With r2SCAN meta-GGA, we obtain for bcc Mo Σ5 (001) twist grain boundary containing Zn (one solute per 0.99 nm² of boundary area) (remark: not checked against measurements) a free-surface segregation energy from a substitutional site in bulk Mo (negative if bound) (solute at its most stable site on either fracture surface) of -1.69 eV.